Calculated properties

Br–H bond cleavage in adsorbed HBr, leaving Br* and H*, on Al3Ta(110) with Al termination was studied in r2SCAN+rVV10//rev-vdW-DF2 (remark: not checked against measurements), where its reaction energy E_rxn, non-interacting separate adsorbates equals -1.42 eV. Within RPBE//rev-vdW-DF2, the surface reaction IrF6* + Al* ⟶ IrF5* + AlF* on the Ir(111) slab (remark: this method puts whole depositions too far uphill) is found to have a reaction energy E_rxn, non-interacting separate adsorbates of -2.83 eV. *CH3CH2OH → *CH3CH2O + *H over Cu(111) was studied in RPBE//rev-vdW-DF2 (remark: not checked against measurements), where its reaction energy E_rxn, non-interacting separate adsorbates equals 0.19 eV. Within r2SCAN+rVV10, the reaction O-[C4H12NSi]* + MoCp2H2 → O-MoH(C5H5)2* + [C4H12NSi]H (MoCp2H2 = bis(cyclopentadienyl)dihydridomolybdenum) at a full inhibitor layer of bis(dimethylamino)dimethylsilane (bound by SiMe2(NMe2)2 + H* → SiC4H12N* + C2H7N; 2.1 per nm²) on amorphous SiO2 with 4.1 OH per nm² (1.45 nm² cell) (remark: not checked against measurements; one patch of a glass that a learned potential made; the slab has a lower form) is found to have a reaction energy with the products still adsorbed, referenced to the separated reactants of 0.91 eV and a ΔE, separated reactants → separated products of 1.35 eV. Within RPBE//rev-vdW-DF2, the reaction HBr* + O* → OH* + Br* on Mo/N-terminated β-Mo2N(001) (remark: not checked against measurements) is found to have a reaction energy E_rxn, non-interacting separate adsorbates of -1.72 eV. Within RPBE//rev-vdW-DF2, surface decomposition of CH3OH* to CH3O* + H* on the Si termination of tetragonal-phase WSi2(112) (remark: not checked against measurements) is found to have a reaction energy E_rxn, non-interacting separate adsorbates of -1.45 eV. CHNH2* dissociation to CNH2* + H* on Si-terminated PtSi(011) (cell axes ordered b < a < c) was studied in rev-vdW-DF2 (remark: not checked against measurements; the surface itself rearranges), where its reaction energy E_rxn, non-interacting separate adsorbates equals 0.41 eV. Within r2SCAN+rVV10//rev-vdW-DF2, *CF2O → *CFO + *F over Ru(0001) (remark: not checked against measurements) is found to have a reaction energy E_rxn, non-interacting separate adsorbates of -0.98 eV. The ligand transfer F* + Al(CH3)3 → CH3* + AlF(CH3)2, which hands CH3 to a top Al atom (originally bonded to 3 O and 3 F) on fluorinated alpha-Al2O3(0001), 15.3 F/nm² (cell area 1.37 nm²) was studied in RPBE//r2SCAN+rVV10 (remark: not checked against measurements; a surface atom is also pulled from its site; the product has a lower form), where its E_rxn, isolated reactants to isolated products equals 1.26 eV and its E_des of the gaseous product equals 0.65 eV. the reaction Ta((CH3)3CNH)(NH)* → Ta((CH3)3CNH)N* + H* on N-terminated ε-TaN(10-11) was studied in rev-vdW-DF2 (remark: this method puts whole depositions too far uphill), where its reaction energy E_rxn, non-interacting separate adsorbates equals -0.81 eV. The reaction 2 P (top layer) → P2(g) + a dimer vacancy (desorption of a group V dimer) at the two atoms of one dimer (bare P and bare P) on clean Si(001)-(2×1) surface with P as the topmost atomic layer (surface supercell of 2.36 nm²) was studied in RPBE//r2SCAN+rVV10 (remark: not checked against measurements; for the first to leave a perfect terrace), where its energy of reaction to the separated products equals 5.02 eV. Within optB88-vdW//rev-vdW-DF2, the elementary step cyclo[C(CC)CCHCHCHCH]* → cyclo[CCCHCHCHCH]* + C2* over Mo(111) (remark: not checked against measurements) is found to have a reaction energy E_rxn, non-interacting separate adsorbates of -0.38 eV. Within r2SCAN+rVV10, the etch step (*Ge)(*Si)(*SiH)SiH + H(g) → (*Si)(*SiH)SiH2 + *Ge• (H• breaking the Si-Ge back bond, from the Si side; Ge in place of one of the site's Si neighbours) on (2×1)-reconstructed Si(100) carrying one H on every dimer atom (cell area 1.18 nm²) (remark: not checked against measurements) is found to have an energy of reaction, separated reactants to product of -1.13 eV. The etch step *Ti + *OH + HBr(g) → *Ti-Br + H2O(g) (HBr turning OH into H2O, with its Br going to Ti; once the site has reacted with 1 HBr) on tetragonal SrTiO3(001) exposing a bare TiO2 surface plane (cell area 1.21 nm²) was studied in ωB97M-V//r2SCAN+rVV10 (remark: not checked against measurements; the reference surface relaxed to a lower form), where its E_rxn, isolated reactants to isolated products equals -0.21 eV, its reaction energy to the adsorbed products, referenced to the separated reactants, excluding desorption equals -0.99 eV and its E_des of the gaseous product equals 0.78 eV. the reaction Mo(PF3)2* → Mo(PF3)* + PF3* on Si-terminated Mo3Si(110) was studied in r2SCAN+rVV10//rev-vdW-DF2 (remark: this method puts whole depositions too far uphill), where its reaction energy E_rxn, non-interacting separate adsorbates equals 0.17 eV. Within optB88-vdW//r2SCAN+rVV10, the reaction O-H* + HfCl4 → O-HfCl3* + HCl at a full inhibitor layer of butanethiol (bound by BuSH + OH* → C4H9S* + H2O; 4.1 per nm²), less one molecule per cell, on amorphous MoO3 with 4.1 OH per nm² (a model of molybdenum's native oxide) (1.46 nm² cell) (remark: not checked against measurements; one patch of a glass that a learned potential made; the separated products may be too high) is found to have a ΔE, separated reactants → separated products of -0.27 eV. The reaction [C3H8N]* + HfCp(NMe2)3 → NMe2* + [C3H8N]Hf(C5H5)(NMe2)2* (HfCp(NMe2)3 = (cyclopentadienyl)tris(dimethylamido)hafnium) at a full inhibitor layer of trimethylamine (bound by NMe3 → C3H8N* + ½ H2; 3.4 per nm²), less one molecule per cell, on pristine W(110) (supercell area of 1.48 nm²) was studied in optB88-vdW//r2SCAN+rVV10 (remark: not checked against measurements; a product has no bond to the surface, and might desorb), where its reaction energy with the products still adsorbed, referenced to the separated reactants equals -0.16 eV. Within RPBE//rev-vdW-DF2, the reaction AlF3* → AlF2* + F* on Al/Ni-terminated NiAl(110) (remark: this method puts whole depositions too far uphill) is found to have a reaction energy E_rxn, non-interacting separate adsorbates of 0.62 eV. Within rev-vdW-DF2, *CH3CH2CH2CH → *CH3CH2CH2C + *H over Co(0001) (remark: not checked against measurements) is found to have a reaction energy E_rxn, non-interacting separate adsorbates of -0.58 eV. Within optB88-vdW//r2SCAN+rVV10, the reaction C4H12NOSi* + H2O → C4H13NOSi + OH* at a full inhibitor layer of bis(dimethylamino)dimethylsilane (bound by SiMe2(NMe2)2 + H* → SiC4H12N* + C2H7N; 2.3 per nm²) on hydroxylated monoclinic ZrO2(-111), with 4.5 bridging OH per nm² (1.33 nm² cell) (remark: r2SCAN+rVV10 missed its lab check on layers' densities and losses) is found to have a reaction energy with the products still adsorbed, referenced to the separated reactants of -0.26 eV, a ΔE, separated reactants → separated products of 1.27 eV and a by-product desorption energy of 1.53 eV. Within r2SCAN+rVV10//rev-vdW-DF2, the bond-breaking step that turns adsorbed TiNCl2 into adsorbed TiNCl plus chlorine adatom on N/Ti-terminated TiN(100) (remark: this method puts whole depositions too far uphill) is found to have a reaction energy E_rxn, non-interacting separate adsorbates of 1.09 eV. Within RPBE//rev-vdW-DF2, the reaction Rh(hfac)(CO)2* + O* → Rh(hfac)(CO)* + CO2* on Rh(211) (hfac: hexafluoroacetylacetonate) (remark: this method puts whole depositions too far uphill) is found to have a reaction energy E_rxn, non-interacting separate adsorbates of 0.43 eV. the reaction Sc(CH3NC(CH3)NCH2)(Me-amd)* → Sc(Me-amd)* + CH3NC(CH3)NCH2* on Sc/Si-terminated ScSi(010) (axes c < a < b) (Me-amd: N,N'-dimethylacetamidinate) was studied in optB88-vdW//rev-vdW-DF2 (remark: this method puts whole depositions too far uphill; the program warned about an electronic state), where its reaction energy E_rxn, non-interacting separate adsorbates equals 1.69 eV. SiCl2N(CH3)2* dissociation to SiClN(CH3)2* + Cl* on Si-terminated IrSi(011) (cell axes ordered b < a < c) was studied in rev-vdW-DF2 (remark: not checked against measurements), where its reaction energy E_rxn, non-interacting separate adsorbates equals -0.51 eV. the reaction ring-C6* → chain-C6* on Al-terminated γ-TiAl(110) (chain-C6: a chain of bare carbon atoms, ring-C6: a ring of bare carbon atoms) was studied in optB88-vdW//rev-vdW-DF2 (remark: not checked against measurements; the surface itself rearranges), where its reaction energy E_rxn, non-interacting separate adsorbates equals -1.85 eV. Within rev-vdW-DF2, the reaction Al(CH3)3* → Al(CH3)2* + CH3* on Al-terminated θ-CuAl2(001) precovered with 15.7 Al per nm² (A = 1.46 nm²) (remark: this method puts whole depositions too far uphill; the surface itself rearranges; an adsorbed state may be short-lived) is found to have a reaction energy E_rxn, non-interacting separate adsorbates of -0.34 eV. Al–Cl bond cleavage in Al(N(CH3)2)Cl2* yielding Al(N(CH3)2)Cl* and Cl* on the Al/Ir termination of IrAl(110) was studied in optB88-vdW//rev-vdW-DF2 (remark: this method puts whole depositions too far uphill), where its reaction energy E_rxn, non-interacting separate adsorbates equals 0.05 eV. The reaction N-H* + BCl3 → N-BCl2* + HCl on amorphous Si2N2O functionalized with NH2 at 1.7/nm², OH at 3.4/nm² and NH at 3.4/nm² (supercell area of 1.18 nm²) was studied in rev-vdW-DF2//r2SCAN+rVV10 (remark: not checked against measurements; its edge-sharing tetrahedra may be unusually reactive; one patch of a glass that a learned potential made; the adsorbed by-product has given its proton to another atom; the slab has a lower form), where its reaction energy with the products still adsorbed, referenced to the separated reactants equals -1.01 eV and its by-product desorption energy equals 0.61 eV. CH3NC(CH3)NCH2* dissociation into CH3CNCH3* and CH2N* on the Al/Sc-terminated Al3Sc(111) surface was studied in r2SCAN+rVV10//rev-vdW-DF2 (remark: not checked against measurements), where its reaction energy E_rxn, non-interacting separate adsorbates equals -0.13 eV. Within rev-vdW-DF2, the reaction CH3C(CH2)C(CH3)CH3* → dmbd* + H* on Al-terminated RuAl(100) (dmbd: 2,3-dimethylbutadiene) (remark: not checked against measurements) is found to have a reaction energy E_rxn, non-interacting separate adsorbates of -0.07 eV. the reaction MoO(OH)Cl2* → MoOCl2* + OH* on Si-terminated tetragonal MoSi2(112) was studied in rev-vdW-DF2 (remark: this method puts whole depositions too far uphill), where its reaction energy E_rxn, non-interacting separate adsorbates equals -0.57 eV. the bond-breaking step that turns adsorbed Hf(NH)I into adsorbed HfNI plus hydrogen adatom on Hf/N-terminated HfN(100) was studied in r2SCAN+rVV10//rev-vdW-DF2 (remark: this method puts whole depositions too far uphill; the program warned about an electronic state), where its reaction energy E_rxn, non-interacting separate adsorbates equals 0.26 eV.